First-principles data

Q: What does r2SCAN+rVV10 give for LaMnSb₃ [#57] (elements: Mn and Sb) (remark: another defect is cheaper)?
A: The ΔE for the lowest-energy Mn↔Sb site swap is 3.04 eV.